| crystal | symmetry | system | method | distance of the lowest-energy site from the dislocation core centre [Å] | percentage excess in Voronoi volume at its preferred site in the pristine core [%] |
|---|---|---|---|---|---|
| Au | Fm3̄m | Au on an interstitial site at the 90° (edge) 1/2⟨110⟩ dislocation, 1/2⟨110⟩(111) slip system, dislocation line along ⟨112⟩, one defect every 10.0 Å along the dislocation | GGA-PBEsol | 3.1 | 3.4 |